Simulation summary

compound & case & method & remark & d_Ru-O [Å] & shortest Ru-Ru bond distance [Å] & longest Ru–Ru bond length [Å] & Ru–S bond length to the adsorbate [Å] \\
\hline
Ru(0001)-p(2×2)-O (θ = 1/4, hcp sites) & surface Ru atom (bonded to O and 9 Ru, and to S of the adsorbate; 1.1 Å below the adsorbate-free surface's top heavy atom) beside intact adsorbed COS, adsorption density 0.99 nm⁻² & r2SCAN+rVV10 & partly dissociated, with a bond stretched by over 18%; at best metastable, as a reacted form is lower & 2.03 & 2.60 & 2.83 & 2.37 \\